DFT results

OH-terminated amorphous Al₂O₃ (7.2 OH nm⁻²), F atom (bonded to C, and to Al of the surface) of intact adsorbed CH2F2, coverage = 0.90/nm2 by PBEsol ΔSCF on r²SCAN+rVV10 geometries (remark: not checked against measurements; one small patch, and a learned potential made the glass; the surface is metastable, as it has a lower form) => ΔEB(F 1s) relative to C-bonded F in CH₂F₂ gas -0.26 eV
Ru(0001), with a quarter layer of O in hcp hollows (2×2), F atom (bonded to 2 Ru of the surface) of reacted hexafluorobutadiene (split into F (on Ru) and C4F5 (on O and Ru)), coverage 0.99 per nm² by r²SCAN ΔSCF on r²SCAN+rVV10 geometries (remark: not checked against measurements; other products may be lower) => core-level shift (CLS) of F 1s, after addition of the surface's pre-adsorption work function, with respect to F bonded to C and 1.31 Å from its heavy neighbour in the free C₄F₆ molecule -6.68 eV, initial-state part of the F 1s shift (relative to F bonded to C in gaseous C4F6, 1.31 Å from its heavy neighbour, after adding the adsorbate-free surface's work function) -2.47 eV, final-state (screening) part of the F 1s shift (relative to F bonded to C in gaseous C4F6, 1.31 Å from its heavy neighbour, after adding the adsorbate-free surface's work function) -4.21 eV